Simulation summary

Ni2NbSn in Fm-3m
functional: DFT (r2SCAN)
discrepancy between the Ni d states below EF and those of Cu: 0.75 eV

MgNi2B2 in Cmmm
functional: DFT (r2SCAN)
discrepancy between the Ni d states below EF and those of Cu: 0.45 eV

nickel triphosphide in Im-3
functional: DFT (r2SCAN)
discrepancy between the Ni d states below EF and those of Cu: 0.49 eV